We ran r²SCAN-D4//ωB97X-D3(BJ) on gaseous BiI3 (name: bismuth triiodide) (remark: not checked against measurements; probably a little low, as the bonds to iodine come out too short) and found that its E(neutral) − E(anion) with both at the neutral equilibrium geometry is 1.75 eV and its E(neutral) − E(anion) at the anion's equilibrium geometry is 3.45 eV. When the reaction Cu(P(CH3)3)(acac)* → Cu(P(CH3)3)* + acac* on Al-terminated θ-CuAl2(001) (acac: acetylacetonate) is calculated with r²SCAN+rVV10//rev-vdW-DF2 (remark: the same calculation in rev-vdW-DF2 missed its lab check; a bond is so stretched that an adsorbate may be little more than its pieces; the barrier may be too low, as DFT didn't follow the whole path), the intrinsic activation energy of the surface step, from the adsorbed reactant is 0.19 eV.